First-principles data

TiCl$_4$ on the hydroxylated ($\bar{1}$11) facet of monoclinic-phase ZrO$_2$ bearing 4.5 bridging OH nm⁻², molecular adsorption, coverage 0.75 nm⁻² | r2SCAN+rVV10 (remark: a bond of the surface opens) | shortest adsorbate–surface Cl–Zr distance: 2.72 Å | shortest adsorbate–surface Ti–O distance: 1.94 Å | shortest O-H···Cl hydrogen bond length, from surface H to acceptor Cl: 2.06 Å | largest adsorption-induced change in Ti-Cl bond length: 0.323 Å